First-principles data

## previously adsorbate-free (110) face of rutile-structure TiO$_{2}$ loaded with 5.2 HCl per square nanometer, lateral cell area of 1.15 nm²
r2SCAN+rVV10 results
remark: a rebuilt layer, which a real surface needn't reach; from a provisional projection; sensitive to the slab's thickness
mean ICOHP of the intact back bonds to Ti before the modification (surface O bonded to 1 H of the added atoms): -6.06 eV
mean ICOHP of the intact back bonds to Ti after the modification (surface O bonded to 1 H of the added atoms): -3.88 eV

## H-covered TiN(100) at a coverage of 16.8 H atoms/nm², starting from the clean surface, lateral cell area of 0.71 nm²
r2SCAN+rVV10 results
remark: a rebuilt layer, which a real surface needn't reach; from a provisional projection
mean ICOHP of the intact back bonds to Ti before the modification (lifted surface N bonded to 3 H of the added atoms): -3.38 eV
mean ICOHP of the intact back bonds to Ti after the modification (lifted surface N bonded to 3 H of the added atoms): -2.80 eV